DFT results

Crystal	Space group	Functional	Gap slope with pressure [meV/GPa]	Calculated gap slope with log volume [eV]	Calculated least direct gap slope with log volume [eV]	Log moment slope with log volume	Hydrostatic bulk modulus [GPa]
cubic AlMoF6	Fm-3m	r2SCAN+U	34.3	-4.04	-4.04	0.04	118